Calculated properties

| compound | system | functional | remark | initial-state O 1s binding energy relative to the average for oxygen in the defect-free film [eV] | O 1s BE shift (initial state only, same atom, defective minus pristine) [eV] |
|---|---|---|---|---|---|
| a-GaZnO (Ga:Zn = 1:1) | O atom (bonded to 1 Ga and 3 Zn; 3.87 Å from the defect) at an O vacancy (charge 0; the missing O was bonded to 2 Ga and 1 Zn; nearest metals Ga at 1.4 Å, Zn at 1.9 Å, Ga at 2.0 Å, Ga at 3.3 Å and Ga at 3.4 Å) | r2SCAN | not checked against measurements; a learned potential made the glass; with the core hole its sign may differ | 0.57 | -0.03 |
| non-crystalline In2O3 | O atom (bonded to 4 In; 2.71 Å from the defect) at an O vacancy holding one H (charge +1; as H on metal; the missing O was bonded to 4 In; nearest metals In at 2.0 Å, In at 2.3 Å, In at 2.4 Å, In at 2.8 Å and In at 4.0 Å) | r2SCAN | not checked against measurements; a learned potential made the glass; without the cell's charged background, about 0.2 eV higher per unit of positive charge; with the core hole its sign may differ | 0.88 | 0.14 |
| a-InGaO (In:Ga = 2:1) | O atom (bonded to 1 In and 2 Ga; 3.03 Å from the defect) at an O vacancy (charge 0; the missing O was bonded to 2 In and 1 Ga; nearest metals In at 1.6 Å, Ga at 1.7 Å, In at 2.6 Å, In at 3.3 Å and In at 3.6 Å) | r2SCAN | not checked against measurements; a learned potential made the glass; with the core hole its sign may differ | 0.10 | -0.10 |
| a-GaZnO (Ga:Zn = 1:2) | O atom (bonded to 1 Ga and 3 Zn; 3.90 Å from the defect) at an O vacancy holding one H (charge -1; as H on metal; the missing O was bonded to 1 Ga and 3 Zn; nearest metals Zn at 1.7 Å, Ga at 1.9 Å, Zn at 1.9 Å, Zn at 2.0 Å and Zn at 3.5 Å) | r2SCAN | not checked against measurements; a learned potential made the glass; it may ionize in a larger cell; metals trap two of the electrons, and in HSE06 such forms are almost never as stable as charge +1; without the cell's charged background, about 0.2 eV higher per unit of positive charge; with the core hole its sign may differ | -0.19 | -0.33 |
| InGaZnO4 (amorphous, low density, 5.24 g/cm³) | O atom (bonded to 1 In and 2 Zn; 2.15 Å from the defect) at interstitial H (charge +1; as a hydroxyl; nearest metals Zn at 2.5 Å, In at 2.7 Å, Zn at 3.0 Å, Zn at 3.1 Å and Ga at 3.4 Å) | r2SCAN | not checked against measurements; a learned potential made the glass; includes a lasting rearrangement of the glass; without the cell's charged background, about 0.2 eV higher per unit of positive charge; with the core hole its sign may differ | -0.51 | 0.43 |
| amorphous 1:3:2 indium-gallium-zinc oxide | O atom (bonded to 1 In, 1 Ga and 1 Zn; 2.94 Å from the defect) at an O vacancy (charge 0; the missing O was bonded to 2 In and 1 Ga; nearest metals In at 1.3 Å, In at 1.8 Å, Ga at 2.9 Å, Zn at 3.3 Å and Zn at 3.5 Å) | r2SCAN | not checked against measurements; a learned potential made the glass; with the core hole its sign may differ | -0.24 | -0.19 |
| amorphous 2:1:1 indium-gallium-zinc oxide | O atom (bonded to 2 In and 1 Ga; 3.82 Å from the defect) at interstitial H (charge +1; as a hydroxyl; nearest metals Ga at 2.3 Å, In at 2.6 Å, In at 2.8 Å, Ga at 3.1 Å and In at 3.2 Å) | r2SCAN | not checked against measurements; a learned potential made the glass; includes a lasting rearrangement of the glass; without the cell's charged background, about 0.2 eV higher per unit of positive charge; with the core hole its sign may differ | 0.14 | 0.22 |
| amorphous 4:2:3 indium-gallium-zinc oxide | O atom (bonded to 3 In and 1 Zn; 3.97 Å from the defect) at interstitial H (charge -1; as a hydroxyl; nearest metals Zn at 2.4 Å, In at 2.7 Å, In at 2.8 Å, In at 2.8 Å and Ga at 3.4 Å) | r2SCAN | not checked against measurements; a learned potential made the glass; it may ionize in a larger cell; metals trap two of the electrons, and in HSE06 such forms are almost never as stable as charge +1; includes a lasting rearrangement of the glass; without the cell's charged background, about 0.2 eV higher per unit of positive charge; with the core hole its sign may differ | 0.23 | -0.27 |
| amorphous 1:3:6 indium-gallium-zinc oxide | O atom (bonded to 4 Zn; 2.82 Å from the defect) at interstitial H (charge -1; as H on metal; nearest metals Zn at 1.6 Å, Zn at 1.7 Å, Zn at 2.8 Å, Zn at 2.8 Å and Ga at 2.9 Å) | r2SCAN | not checked against measurements; a learned potential made the glass; usually not the lowest form at this charge; includes a lasting rearrangement of the glass; without the cell's charged background, about 0.2 eV higher per unit of positive charge; with the core hole its sign may differ | -0.37 | -0.20 |
| a-InGaO (In:Ga = 1:2) | O atom (bonded to 1 In and 2 Ga; 2.79 Å from the defect) at interstitial H (charge -1; as a hydroxyl; nearest metals Ga at 2.3 Å, Ga at 2.4 Å, Ga at 2.6 Å, Ga at 3.0 Å and In at 3.3 Å) | r2SCAN | not checked against measurements; a learned potential made the glass; metals trap two of the electrons, and in HSE06 such forms are almost never as stable as charge +1; without the cell's charged background, about 0.2 eV higher per unit of positive charge; with the core hole its sign may differ | -0.19 | -0.15 |
| a-InZnO (In:Zn = 1:2) | O atom (bonded to 2 In and 2 Zn; 3.59 Å from the defect) at an O vacancy holding one H (charge -1; as H on metal; the missing O was bonded to 2 In and 2 Zn; nearest metals In at 1.9 Å, Zn at 2.1 Å, Zn at 2.1 Å, In at 2.2 Å and Zn at 3.5 Å) | r2SCAN | not checked against measurements; a learned potential made the glass; it may ionize in a larger cell; metals trap two of the electrons, and in HSE06 such forms are almost never as stable as charge +1; without the cell's charged background, about 0.2 eV higher per unit of positive charge; with the core hole its sign may differ | -0.28 | 0.02 |
| a-InZnO (In:Zn = 1:5) | O atom (bonded to 4 Zn; 3.49 Å from the defect) at an O vacancy (charge 0; the missing O was bonded to 1 In and 3 Zn; nearest metals Zn at 1.5 Å, Zn at 2.0 Å, Zn at 2.4 Å, In at 2.5 Å and Zn at 3.1 Å) | r2SCAN | not checked against measurements; a learned potential made the glass; with the core hole its sign may differ | -0.56 | 0.07 |
| amorphous 2:3:1 indium-gallium-zinc oxide | O atom (bonded to 2 In and 1 Ga; 2.62 Å from the defect) at interstitial H (charge -1; as H on metal; nearest metals In at 1.9 Å, In at 2.0 Å, Ga at 2.7 Å, In at 3.1 Å and Zn at 3.2 Å) | r2SCAN | not checked against measurements; a learned potential made the glass; usually not the lowest form at this charge; includes a lasting rearrangement of the glass; without the cell's charged background, about 0.2 eV higher per unit of positive charge; with the core hole its sign may differ | -0.15 | -0.22 |
| amorphous 5:1:3 indium-gallium-zinc oxide | O atom (bonded to 2 In and 2 Zn; 3.04 Å from the defect) at interstitial H (charge +1; as a hydroxyl; nearest metals In at 2.6 Å, In at 2.6 Å, In at 2.7 Å, In at 2.7 Å and In at 2.8 Å) | r2SCAN | not checked against measurements; a learned potential made the glass; without the cell's charged background, about 0.2 eV higher per unit of positive charge; with the core hole its sign may differ | 0.29 | -0.01 |
| a-GaZnO (Ga:Zn = 1:5) | O atom (bonded to 1 Ga and 3 Zn; 2.57 Å from the defect) at an O vacancy with one H 2.5 Å away (charge -1; as H on metal; the missing O was bonded to 1 Ga and 3 Zn; the metals nearest to the vacant site are Ga at 1.6 Å, Zn at 1.6 Å, Zn at 1.7 Å, Zn at 2.5 Å and Ga at 3.2 Å) | r2SCAN | not checked against measurements; a learned potential made the glass; metals trap two of the electrons, and in HSE06 such forms are almost never as stable as charge +1; without the cell's charged background, about 0.2 eV higher per unit of positive charge; with the core hole its sign may differ | 0.20 | 0.02 |
| amorphous 2:1:2 indium-gallium-zinc oxide | O atom (bonded to 2 Ga and 2 Zn; 3.99 Å from the defect) at interstitial H (charge -1; as H on metal; nearest metals Zn at 1.6 Å, In at 1.9 Å, Ga at 3.4 Å, Zn at 3.5 Å and Zn at 3.5 Å) | r2SCAN | not checked against measurements; a learned potential made the glass; usually not the lowest form at this charge; without the cell's charged background, about 0.2 eV higher per unit of positive charge; with the core hole its sign may differ | -0.32 | 0.08 |
| amorphous 3:1:2 indium-gallium-zinc oxide | O atom (bonded to 2 In and 2 Zn; 3.26 Å from the defect) at an O vacancy (charge 0; the missing O was bonded to 3 In and 1 Ga; nearest metals In at 1.9 Å, In at 2.1 Å, In at 2.3 Å, Ga at 2.9 Å and Zn at 3.3 Å) | r2SCAN | not checked against measurements; a learned potential made the glass; with the core hole its sign may differ | 0.26 | -0.26 |
| amorphous 1:2:1 indium-gallium-zinc oxide | O atom (bonded to 2 Ga and 1 Zn; 3.55 Å from the defect) at interstitial H (charge -1; as H on metal; nearest metals Zn at 1.6 Å, Zn at 1.8 Å, Zn at 2.9 Å, In at 3.3 Å and Ga at 3.5 Å) | r2SCAN | not checked against measurements; a learned potential made the glass; usually not the lowest form at this charge; includes a lasting rearrangement of the glass; without the cell's charged background, about 0.2 eV higher per unit of positive charge; with the core hole its sign may differ | 0.03 | -0.03 |
| a-GaZnO (Ga:Zn = 2:1) | O atom (bonded to 1 Ga and 2 Zn; 3.69 Å from the defect) at an O vacancy holding one H (charge +1; as H on metal; the missing O was bonded to 2 Ga and 1 Zn; nearest metals Ga at 1.6 Å, Zn at 1.9 Å, Ga at 2.1 Å, Zn at 3.4 Å and Zn at 3.7 Å) | r2SCAN | not checked against measurements; a learned potential made the glass; without the cell's charged background, about 0.2 eV higher per unit of positive charge; with the core hole its sign may differ | -0.60 | -0.36 |
| amorphous 3:2:1 indium-gallium-zinc oxide | O atom (bonded to 1 In, 1 Ga and 2 Zn; 2.76 Å from the defect) at an O vacancy with one H 2.9 Å away (charge -1; as H on metal; the missing O was bonded to 1 In, 1 Ga and 2 Zn; the metals nearest to the vacant site are Ga at 1.7 Å, In at 1.9 Å, Zn at 2.2 Å, Zn at 2.3 Å and In at 3.6 Å) | r2SCAN | not checked against measurements; a learned potential made the glass; it may ionize in a larger cell; metals trap two of the electrons, and in HSE06 such forms are almost never as stable as charge +1; without the cell's charged background, about 0.2 eV higher per unit of positive charge; with the core hole its sign may differ | 0.43 | -0.12 |
| amorphous In-Zn oxide (In:Zn = 2:1) | O atom (bonded to 3 In and 1 Zn; 3.51 Å from the defect) at interstitial H (charge -1; as a hydroxyl; nearest metals In at 2.4 Å, In at 2.5 Å, Zn at 2.6 Å, In at 2.7 Å and In at 2.8 Å) | r2SCAN | not checked against measurements; a learned potential made the glass; it may ionize in a larger cell; metals trap two of the electrons, and in HSE06 such forms are almost never as stable as charge +1; includes a lasting rearrangement of the glass; without the cell's charged background, about 0.2 eV higher per unit of positive charge; with the core hole its sign may differ | 0.10 | -0.20 |
| amorphous In-Ga-Zn oxide (In:Ga:Zn = 1:4:1) | O atom (bonded to 1 In, 2 Ga and 1 Zn; 3.84 Å from the defect) at an O vacancy with one H 2.5 Å away (charge +1; as H on metal; the missing O was bonded to 3 Ga; the metals nearest to the vacant site are Ga at 1.8 Å, Ga at 2.2 Å, Ga at 2.3 Å, Zn at 2.8 Å and Ga at 3.1 Å) | r2SCAN | not checked against measurements; a learned potential made the glass; without the cell's charged background, about 0.2 eV higher per unit of positive charge; with the core hole its sign may differ | 0.10 | -0.20 |
| amorphous 2:1:3 indium-gallium-zinc oxide | O atom (bonded to 3 In and 1 Zn; 3.12 Å from the defect) at interstitial H (charge +1; as a hydroxyl; nearest metals In at 2.4 Å, Zn at 2.4 Å, Zn at 2.5 Å, Zn at 2.6 Å and Zn at 2.7 Å) | r2SCAN | not checked against measurements; a learned potential made the glass; without the cell's charged background, about 0.2 eV higher per unit of positive charge; with the core hole its sign may differ | -0.35 | -0.02 |
| amorphous 1:1:4 indium-gallium-zinc oxide | O atom (bonded to 3 Zn; 2.98 Å from the defect) at an O vacancy with one H 2.9 Å away (charge -1; as H on metal; the missing O was bonded to 4 Zn; the metals nearest to the vacant site are Zn at 1.1 Å, Zn at 1.6 Å, Zn at 2.2 Å, Zn at 3.2 Å and Zn at 3.3 Å) | r2SCAN | not checked against measurements; a learned potential made the glass; metals trap two of the electrons, and in HSE06 such forms are almost never as stable as charge +1; includes a lasting rearrangement of the glass; without the cell's charged background, about 0.2 eV higher per unit of positive charge; with the core hole its sign may differ | -0.51 | -0.04 |
| a-InZnO (In:Zn = 1:1) | O atom (bonded to 3 In and 1 Zn; 3.34 Å from the defect) at interstitial H (charge -1; as a hydroxyl; nearest metals Zn at 2.4 Å, Zn at 2.5 Å, Zn at 2.6 Å, Zn at 2.8 Å and In at 3.3 Å) | r2SCAN | not checked against measurements; a learned potential made the glass; it may ionize in a larger cell; metals trap two of the electrons, and in HSE06 such forms are almost never as stable as charge +1; without the cell's charged background, about 0.2 eV higher per unit of positive charge; with the core hole its sign may differ | -0.20 | -0.11 |
| a-InZnO (In:Zn = 1:3) | O atom (bonded to 4 Zn; 3.76 Å from the defect) at an O vacancy holding one H (charge -1; as H on metal; the missing O was bonded to 1 In and 3 Zn; nearest metals In at 1.7 Å, Zn at 1.9 Å, Zn at 2.0 Å, Zn at 2.2 Å and Zn at 3.1 Å) | r2SCAN | not checked against measurements; a learned potential made the glass; it may ionize in a larger cell; metals trap two of the electrons, and in HSE06 such forms are almost never as stable as charge +1; without the cell's charged background, about 0.2 eV higher per unit of positive charge; with the core hole its sign may differ | -0.04 | -0.03 |
| amorphous In-Ga-Zn oxide (In:Ga:Zn = 4:1:1) | O atom (bonded to 4 In; 3.19 Å from the defect) at interstitial H (charge +1; as a hydroxyl; nearest metals In at 2.5 Å, Zn at 2.5 Å, In at 2.6 Å, In at 2.8 Å and In at 3.0 Å) | r2SCAN | not checked against measurements; a learned potential made the glass; without the cell's charged background, about 0.2 eV higher per unit of positive charge; with the core hole its sign may differ | 0.46 | 0.37 |
| a-GaZnO (Ga:Zn = 5:1) | O atom (bonded to 4 Ga; 3.18 Å from the defect) at an O vacancy (charge 0; the missing O was bonded to 3 Ga and 1 Zn; nearest metals Ga at 1.6 Å, Ga at 1.8 Å, Ga at 2.1 Å, Zn at 2.7 Å and Ga at 3.5 Å) | r2SCAN | not checked against measurements; a learned potential made the glass; with the core hole its sign may differ | -0.44 | -0.21 |
| a-InGaO (In:Ga = 1:1) | O atom (bonded to 1 In and 2 Ga; 3.35 Å from the defect) at an O vacancy (charge 0; the missing O was bonded to 2 In and 1 Ga; nearest metals Ga at 1.6 Å, In at 2.0 Å, In at 2.3 Å, In at 3.6 Å and In at 3.7 Å) | r2SCAN | not checked against measurements; a learned potential made the glass; with the core hole its sign may differ | 0.33 | -0.02 |
| a-InZnO (In:Zn = 5:1) | O atom (bonded to 3 In and 1 Zn; 2.59 Å from the defect) at interstitial H (charge +1; as a hydroxyl; nearest metals In at 2.5 Å, In at 2.6 Å, In at 2.7 Å, In at 2.8 Å and In at 3.2 Å) | r2SCAN | not checked against measurements; a learned potential made the glass; without the cell's charged background, about 0.2 eV higher per unit of positive charge; with the core hole its sign may differ | 0.66 | 0.41 |
| a-InGaO (In:Ga = 3:1) | O atom (bonded to 2 In and 1 Ga; 3.53 Å from the defect) at an O vacancy (charge +2; the missing O was bonded to 4 In; nearest metals In at 2.2 Å, In at 2.4 Å, In at 2.7 Å, In at 2.7 Å and In at 3.3 Å) | r2SCAN | not checked against measurements; a learned potential made the glass; includes a lasting rearrangement of the glass; without the cell's charged background, about 0.2 eV higher per unit of positive charge; with the core hole its sign may differ | -0.23 | 0.08 |
| amorphous In-Ga oxide (In:Ga = 1:5) | O atom (bonded to 3 Ga; to 4 Ga without the defect; 3.06 Å from the defect) at an O vacancy (charge 0; the missing O was bonded to 1 In and 2 Ga; nearest metals Ga at 1.6 Å, Ga at 2.1 Å, In at 2.2 Å, Ga at 3.0 Å and Ga at 3.3 Å) | r2SCAN | not checked against measurements; a learned potential made the glass; with the core hole its sign may differ | 0.16 | -0.27 |